DFT results

r2SCAN gives the (113) face of ZnBeGe2As4 (P-42c) a surface energy of 0.9 J m⁻². r2SCAN gives Nb2SiC (P6_3/mmc) a shear modulus μ of 117 GPa and an elastic modulus (E) of 298 GPa. r2SCAN predicts that InSi18As6 (P-31m) has a net magnetization of 0.0 μ_B/atom. r²SCAN+rVV10 predicts that Pa2O3(OH)4·5H2O (C2) has a formation enthalpy of -1.7 eV atom⁻¹.